With DFT-r2SCAN, we obtain for Nb on Pd's site in amorphous Pd80Si20 (mean over sites) (remark: not checked against measurements; a learned potential made the glass; other atoms move most in some hops; some hops end in hardly any well; sites were chosen for an easy hop of the host's atom) an E_m into a neighbouring V_Pd of 0.36 eV.
Calculations on Si on Pd's site in amorphous Pd80Si20 (mean over sites) with PBEsol on r2SCAN geometries (remark: not checked against measurements; a learned potential made the glass; only 2 sites gave a value; sites were chosen for an easy hop of the host's atom) yield an E_m into a neighbouring V_Pd of 0.51 eV.